Computed values

* LiYFeH6 in F-43m: r2SCAN density 3.61 g/cm³, energy above competing phases -99 meV/atom, cohesive energy 3.25 eV/atom
* RbLi6NbO6 in R-3m: r2SCAN density 3.69 g/cm³, energy above competing phases 0 meV/atom, cohesive energy 4.72 eV/atom
* LiBeCr4O8 in F-43m: r2SCAN+U (remark: the magnetic order is undecided) net moment 0.36 μB/atom
* RbCu2F5 in C2/c: r2SCAN+rVV10 largest altermagnetic splitting 0.22 eV, mean altermagnetic splitting 0.051 eV, lead of the best altermagnetic order over the best other 4.8 meV per magnetic atom
* LiHCO3·H2O in P1: r2SCAN+rVV10 energy of formation -1.45 eV/atom
* ScZrBi in Pmmn: PBE volume 24.0 Å³/atom
* CaCu2GeSe4 in I-42m: PBE net moment 0.00 μB/atom
* CsTlF2 in C2/c: r2SCAN+rVV10 net moment 0.00 μB/atom
* BiMnO3 in Cc: r2SCAN+U+rVV10 volume 12.2 Å³/atom
* CsAuTe in Pmma: HSE06 computed band gap 1.84 eV
* Fe3Ir in R-3m: r2SCAN energy of formation -0.11 eV/atom
* RbNiWCl6 in Pmma: r2SCAN+U+rVV10 largest atomic moment 1.80 μB, magnetisation 0.00 T, lead of parallel spins over the best other order -177 meV per magnetic atom